First-principles data

With vdW-DF2, we obtain for HfCp(NMe2)3 adsorbed on bare TiN(111), ending in Ti (coverage 0.68 per nm², intact) (remark: partly dissociated, with a bond stretched by over 18%; may include a change of the slab's magnetic state; at best metastable, as a reacted form is lower in r2SCAN+rVV10) a closest bonding distance of adsorbate Hf to surface Ti of 3.03 Å.